First-principles data

Within LAK on r2SCAN geometries, InAlP2 (space group P-4m2) in which Zn replaces 6.25% of the Al atoms (6.8×10²⁰ cm⁻³) (chemically ordered alloy, periodic neutral impurities, r2SCAN lattice of the undoped host, spin-orbit coupling neglected) (remark: the same calculation in HSE06 missed its lab check) is found to have a calculated shift in bandgap energy from the undoped to the doped crystal (host-like band edges) of -0.020 eV.
Cleavage fracture on a (001) plane decorated with N_Si substitutional defects in MoSi2 in I4/mmm (C11b-type structure, N coverage 2.44 nm⁻² (1 per 4 in-plane primitive cells), neutral supercell, cut across a 1.33 Å interplanar gap, both faces Si-terminated) was studied in PBEsol on rescaled r2SCAN geometries (remark: not checked against measurements), where its E_seg per N atom (bulk → relaxed cleavage surface, negative values weaken cohesion) equals -2.58 eV, its relative change in relaxed cleavage energy compared with the pristine crystal equals -19.2 % and its relaxed W_sep (total for the two surfaces) equals 4.26 J m⁻².
Within PW6B95-D3(BJ)//ωB97X-D3(BJ), an intermediate in the gas-phase exchange of ligands between Nb(CH3)3F2 and Al(CH3)3 to give Nb(CH3)4F and Al(CH3)2F (singlet state, old and new bonds both present) (remark: not checked against measurements) is found to have a ΔH(298 K) relative to separated reactants of -55.6 kJ mol⁻¹.
Within r2SCAN with semicore states, an In atom (bonded to 6 O at 2.10 to 2.35 Å) in amorphous In-Ga-Zn oxide (In:Ga:Zn = 3:1:1) (defect-free, quenched sample 8) (remark: such values missed their lab check, which had only other elements; a learned potential made the glass) is found to have a ¹¹⁵In NMR quadrupolar coupling parameter C_Q of -214 MHz.
Within r²SCAN, a Ga_Hf-Ga_Hf pair in ordered Hf0.5Zr0.5O2 in Pc (defect with net charge -2 in the polar orthorhombic polymorph, (001) planes occupied alternately by hafnium and zirconium) (remark: such values missed their lab check) is found to have an initial-state O 1s core-level binding energy shift relative to the pristine crystal, averaged over 2 atoms at 2.9 Å from the defect center (higher value of 2 inequivalent site types at that distance) of -0.21 eV, an O 1s XPS binding energy shift from the pristine host (initial-state approximation, one atom 3.3 Å away from the defect center) of -0.28 eV, an O 1s XPS binding energy shift from the pristine host (initial-state approximation, one atom 3.5 Å away from the defect center) of -0.23 eV, an O 1s XPS binding energy shift from the pristine host (initial-state approximation, one atom 3.6 Å away from the defect center) of -0.89 eV, an O 1s XPS binding energy shift from the pristine host (initial-state approximation, one atom 3.7 Å away from the defect center) of -0.26 eV and an O 1s XPS binding energy shift from the pristine host (initial-state approximation, one atom 3.8 Å away from the defect center) of -0.36 eV.
Within r²SCAN, ordered Si-for-In substitution (1 per 8 In sites) in InP in F-43m (neutral In7SiP8 supercell, space group F-43m, (111)[11-2] shear, all other stress components relaxed) is found to have a true (Cauchy) shear stress when sheared by 21% of 2.72 GPa, a true (Cauchy) shear stress when sheared by 24.5% of 3.07 GPa, a true (Cauchy) shear stress when sheared by 28% of 3.35 GPa, a true (Cauchy) shear stress when sheared by 31.5% of 3.53 GPa, a true (Cauchy) shear stress when sheared by 35% of 3.62 GPa and a true (Cauchy) shear stress when sheared by 37.1% of 3.63 GPa.
Within HSE06, P_S in zinc-blende ZnS is found to have a nearest-neighbour distance dNN of P (neighbour: S), charge +1 of 2.22 angstrom, a P off-site displacement, q = +1 of 0.59 angstrom, a nearest-neighbour distance dNN of P (neighbour: Zn), charge 0 of 2.30 angstrom and a P off-site displacement, q = 0 of 0.07 angstrom.
A C_Ge-S_Ge pair in Ge-I (at the measured lattice, charge 0, C3v symmetry, atom: the defect's C, with 3 Ge as neighbours) was studied in r²SCAN, where its largest principal self-force constant with all other atoms frozen equals 19.0 eV/Å², its middle eigenvalue of the on-site force-constant matrix with all other atoms held fixed equals 19.0 eV/Å² and its lowest eigenvalue of the single-atom Hessian (all other atoms frozen) equals 2.81 eV/Å².
Within PBEsol, Ag in Fm-3m (in shear on (001) along [110], other stresses relaxed) (remark: the same calculation in r2SCAN missed its lab check; in r2SCAN an instability sets in before the peak) is found to have a theoretical strength in shear τth (first local maximum of the Cauchy stress) of 5.55 GPa.
An ordered monolayer of the thiol C18H38S (R-SH → RS* + ½ H2, R = octadecyl) on clean Ta(110) (grafting density 5.21 molecules/nm², 2 per simulation cell) was studied in optB88-vdW on rev-vdW-DF2 geometries (remark: not checked against measurements; noisy by about 0.05 eV), where its work function of the surface without the monolayer equals 4.99 eV.
Within DD-PBE0 on r2SCAN geometries, an extra Ti atom in amorphous LaAlO3 (charge +4, mean over cells) (remark: not checked against measurements; a learned potential made the glass; a lower path may be missing) is found to have a diffusion barrier for 10 Å of travel starting at the global-minimum site of 4.24 eV.
Within r2SCAN+rVV10, the reaction Si-Si + H2S → Si-SH + H-Si of one molecule with one Si-Si bond in hydrogenated a-Si containing 10 atomic percent hydrogen (represented by H12Si108) (at one reaction site screened for a low transition-state energy, with a 2.35 Å bond, first shell of attacked Si: 4 Si, of leaving Si: 4 Si at 99°, 104° and 119° from that bond) (remark: this method missed its lab check on reaction energies; a learned potential made the glass; other bonds change too; some cells of the glass have a lower form) is found to have a change in Gibbs free energy on reaction at 1 bar per gaseous species and 25 °C of 0.26 eV, a change in Gibbs free energy on reaction at 1 bar per gaseous species and 400 °C of 0.86 eV and a change in Gibbs free energy on reaction at 1 bar per gaseous species and 900 °C of 1.60 eV.
A Ba_Hf-N_O pair in monoclinic HfO2 in P21/c (charge -1, on the O site with 3 Hf at 2.04 to 2.14 Å, atom: Ba with 8 O at 2.38 to 3.33 Å and 1 N at 2.66 Å, part of the defect) was studied in r²SCAN, where its ground-state partial charge on barium from Bader analysis equals 1.58 e.
Within HSE06 on r2SCAN+rVV10 geometries, non-polar orthorhombic (Pbcn) HfO2 with Sr on 3.12% of the cation sites, compensating vacancies on 1.56% of the O sites and uncompensated vacancies on 3.12% of the O sites (stress-free, Hf31SrO61 SQS supercell, one configuration) (remark: not checked against measurements; an electronic state is unsure) is found to have a calculated bandgap energy (counting any defect levels) of 1.59 eV.
Within B3LYP-D4/C-PCM, the second transition state in the aqueous cleavage of the Si-N bond of Si(CH3)(OH)2-NHSiH3 (a cluster model of SiCN) by H2F3⁻ (3 further explicit waters, etchant at 1 mol/L, associative path; at this point: Si-N breaks) is found to have a Si–N distance to the leaving group of 2.440 angstrom and an imag. freq. (abs. value) of 136 cm^-1.
Within PBE0-D3(BJ)//ωB97X-D3(BJ), the product complex of the gas-phase silylation Rh(acac)(cod) + SiHCl3 → Rh(SiCl3)(cod) + Hacac (singlet; Hacac: acetylacetone (enol), acac: acetylacetonate, cod: 1,5-cyclooctadiene) (remark: not checked against measurements) is found to have a ΔH(298 K) relative to separated reactants of -24.3 kJ mol⁻¹.
the gas-phase ion-pair formation e⁻ + BCpMe2 → BCpMe⁺ + CH3⁻ + e⁻ was studied in B2GP-PLYP-D3(BJ)//ωB97X-D3(BJ) (remark: not checked against measurements), where its thermochemical onset at 0 K equals 8.61 eV.
An Al_Si-P_Si pair in sinoite (Si2N2O) (charge -1, spin 1/2, about C1 symmetry, nucleus: Si with 1 O at 1.62 Å and 3 N at 1.71 to 1.73 Å, 2.98 Å from the atom with the most spin) was studied in r2SCAN on HSE06 geometries (remark: this charge is never the stable one), where its net spin within the atom's Voronoi cell equals 0.008 electrons.
Within rev-vdW-DF2, solid Ga2(C9H14N2)2(Me)2 (C9H14N2 has SMILES CC(C)(C)[N-]Cc1ccc[n-]1) (molecular crystal, space group C2/c, 4 formula units per primitive cell, hypothetical packing copied from the Al analogue) is found to have a mean distance between bonded gallium and nitrogen atoms of 2.000 angstrom, a mean distance between bonded gallium and carbon atoms of 1.966 angstrom, a min. intermol. C-H dist. of 2.55 angstrom, a minimum intermolecular H–H distance of 2.04 angstrom and a minimum intermolecular C–C distance of 3.48 angstrom.
P trapped at a vacancy of N in TaN in P-6m2 (P next to 6 Ta and 8 N, including the vacancy's formation, P taken from PH3 with release of H2, removed N referred to the pure element) was studied in PBEsol on rescaled r2SCAN geometries (remark: not checked against measurements), where its dissolution energy neglecting zero-point vibrations equals 3.24 eV and its solution energy including r2SCAN zero-point energy equals 3.10 eV.
The etch step (*O)2Si(OH)2 + HF(g) + HF(g) → (*O)2SiF(OH) + HF(g) + H2O(g) (HF replacing OH, with a second HF as the proton's relay) on α-quartz SiO2(0001) with 9.7 geminal silanols per nm² (1.44 nm² cell) was studied in transition-state theory on r2SCAN+rVV10 (remark: this method missed its lab check on barriers; the products lie above the transition state), where its log10 of the kinetic constant in s⁻¹ for the adsorbed molecule passing over the barrier at 25 °C equals -0.8, its log10 of the kinetic constant in s⁻¹ for the adsorbed molecule passing over the barrier at 250 °C equals 4.6 and its log10 of the kinetic constant in s⁻¹ for the adsorbed molecule passing over the barrier at 600 °C equals 7.4.
the reaction Ni(EtCp)2* → Ni(cyclo[C(CHCH3)CHCHCHCH])(EtCp)* + H* on Ni/Si-terminated NiSi(111) precovered with 5.2 Cl per nm² (surface cell area 1.54 nm²) was studied in harmonic transition-state theory on rev-vdW-DF2 (remark: this method missed its lab check on clean surfaces' barriers; the layer rearranges into a higher form than its reference, and a lower one may exist; the search may have missed a lower arrangement of the layer; may be too fast, as any rise to the separated fragments isn't counted), where its log10 kf(200 °C) in s⁻¹ equals 5.5, its log10 kf(300 °C) in s⁻¹ equals 6.9 and its log10 kf(400 °C) in s⁻¹ equals 7.9.
A Ga atom (bonded to 4 O; 3.03 Å from the defect) at interstitial H (charge -1; as a hydroxyl; nearest metals Ga at 2.4 Å, Zn at 2.4 Å, Zn at 2.5 Å, Ga at 3.0 Å and Ga at 3.4 Å) in amorphous Ga-Zn oxide (Ga:Zn = 2:1) was studied in LAK on r2SCAN geometries (remark: such values missed their lab check; a learned potential made the glass; metals trap two of the electrons; includes a lasting rearrangement of the glass), where its ⁷¹Ga C_Q equals -10.0 MHz.
Within HSE06 ΔSCF on r2SCAN+rVV10 geometries, a C atom (in a molecule with no bond to the surface; bonded to 2 H and 2 C; one of 2 alike) of intact adsorbed Ru(EtCp)2 on hydroxylated α-Al2O3(0001) surface with 15.3 bridging OH groups per nm² (adsorbed at an areal density of 0.73/nm²) (remark: not checked against measurements) is found to have a core-level C 1s binding-energy shift (relative to C bonded to 2 H and 2 C in gaseous Ru(EtCp)2) of -0.74 eV.